* Lu4Ta2O11 [Cm, #8]: r2SCAN r2SCAN high-frequency relative permittivity 4.47
* KLi4Br5 [P2_1, #4]: a learned potential, harmonic, on a structure that the potential relaxed and DFT didn't minimum optical mode frequency at Γ from a machine-learning force field (MLFF, imaginary modes negative) 24 cm^-1, ML-potential frequency of the top Gamma-point phonon excluding the LO shift 363 cm^-1, lowest cell-doubling zone-boundary phonon frequency (MLIP, imaginary modes shown as negative) 11 cm^-1, frequency of the most unstable phonon mode with a machine-learned interatomic potential (negative, or 0 if all modes are stable) 0 cm^-1, MLIP maximum phonon frequency 379 cm^-1, average phonon frequency from a machine-learning interatomic potential 174 cm^-1
* CrVF4 [C2/m, #12]: r2SCAN calculated density 3.92 g/cm³, cohesive energy Ec 4.81 eV per atom
* Mg4NiSiH4 [C2/m]: HSE06 calculated band-gap energy 0.39 eV